Computed values

When electron transport in barium dititanate in C2/m is calculated with HSE06+SOC, the (PF/τ)_max (300 K) is 4.7 ×10¹⁰ W/(m K² s), the (PF/τ)_max (600 K) is 12 ×10¹⁰ W/(m K² s) and the (PF/τ)_max (900 K) is 20 ×10¹⁰ W/(m K² s).

When electron transport in CuKS in Pnma is calculated with r²SCAN+SOC, the largest ratio of power factor to scattering time at 600 K with a thermopower of at least 100 μV/K in magnitude is 14 ×10¹⁰ W/(m K² s).

When hole carriers in cesium guanidinate in Pnma is calculated with HSE06+SOC, the (PF/τ)_max (300 K) is 9.1 ×10¹⁰ W/(m K² s), the (PF/τ)_max (600 K) is 17 ×10¹⁰ W/(m K² s) and the (PF/τ)_max (900 K) is 19 ×10¹⁰ W/(m K² s).

When hole carriers in InScSe2 in R3m is calculated with HSE06+SOC, the (PF/τ)_max (300 K) is 2.6 ×10¹⁰ W/(m K² s), the (PF/τ)_max (600 K) is 6.8 ×10¹⁰ W/(m K² s) and the (PF/τ)_max (900 K) is 12 ×10¹⁰ W/(m K² s).

When electron transport in Pb2K2O3 in I213 is calculated with r²SCAN+SOC, the largest ratio of power factor to scattering time at 300 K with a thermopower of at least 100 μV/K in magnitude is 2.7 ×10¹⁰ W/(m K² s) and the largest ratio of power factor to scattering time at 600 K with a thermopower of at least 100 μV/K in magnitude is 11 ×10¹⁰ W/(m K² s).

We ran HSE06 on hole carriers in HoCsS2 in R-3m and found that its (PF/τ)_max (300 K) is 11 ×10¹⁰ W/(m K² s), its (PF/τ)_max (600 K) is 33 ×10¹⁰ W/(m K² s) and its (PF/τ)_max (900 K) is 58 ×10¹⁰ W/(m K² s).

We ran HSE06+SOC on hole carriers in ilmenite-type zinc metastannate and found that its (PF/τ)_max (300 K) is 33 ×10¹⁰ W/(m K² s), its (PF/τ)_max (600 K) is 43 ×10¹⁰ W/(m K² s) and its (PF/τ)_max (900 K) is 44 ×10¹⁰ W/(m K² s).

When holes in PbZrO3 in Pbam is calculated with HSE06+SOC, the (PF/τ)_max (300 K) is 11 ×10¹⁰ W/(m K² s), the (PF/τ)_max (600 K) is 23 ×10¹⁰ W/(m K² s) and the (PF/τ)_max (900 K) is 32 ×10¹⁰ W/(m K² s).

We ran HSE06+SOC on hole carriers in ordered Ga0.75Al0.25N in Pm and found that its largest ratio of power factor to scattering time at 300 K with a thermopower of at least 100 μV/K in magnitude is 13 ×10¹⁰ W/(m K² s).

We ran HSE06+SOC on electron transport in In2SrN2 in P63/mmc and found that its (PF/τ)_max (300 K) is 1.5 ×10¹⁰ W/(m K² s), its (PF/τ)_max (600 K) is 4.1 ×10¹⁰ W/(m K² s) and its (PF/τ)_max (900 K) is 7.0 ×10¹⁰ W/(m K² s).

When hole carriers in Pd3NiZrHf2As4 in Pm is calculated with r²SCAN+SOC (remark: The undoped crystal's own electrons and holes change the coefficient by 10 μV/K or more up to 10²⁰ per cm³ at 300 K, up to 10²¹ at 600 K and up to 10²¹ at 900 K, and the second set's often at heavier doping and lower temperature too. Those values, of which some even have their sign reversed, hang on the overlap, and on giving electrons and holes the same relaxation time. r2SCAN can close a real gap. HSE06 gives these bands no gap), the (PF/τ)_max (300 K) is 3.2 ×10¹⁰ W/(m K² s), the (PF/τ)_max (600 K) is 4.5 ×10¹⁰ W/(m K² s) and the (PF/τ)_max (900 K) is 3.7 ×10¹⁰ W/(m K² s).

When hole carriers in ZnMgLa2S5 in Cmc21 is calculated with HSE06+SOC, the largest ratio of power factor to scattering time at 300 K with a thermopower of at least 100 μV/K in magnitude is 6.8 ×10¹⁰ W/(m K² s).